Simulation summary

Compound  Symmetry  Case  Theory  Result
Mn-Ni compound MnNi5  -  film, in (10-10) orientation,, about 7 Å thick ({11-20} on the underlying hexagonal axes), with Pt for the outermost Ni  MS-B86bl  calculated band gap 0.00 eV
La2Pd4InGe3 (lanthanum palladium indium germanide)  P-4m2  neutral antisite palladium on the germanium sublattice (4-fold site), 30-atom cell  DFT-r2SCAN  average outward movement of the atoms coordinating the defect site 0.185 angstrom; max. displacement of host atoms 0.236 angstrom